non-crystalline InGaZnO4 formed by cooling at 3 kelvin per picosecond, O atom (bonded to 2 In and 2 Zn at 1.86 to 2.22 Å), sample 2, generated by quenching, no defect introduced; LAK on r²SCAN geometries (remark: such values missed their lab check; a learned potential made the glass); ¹⁷O QCC (C_Q): -2.25 MHz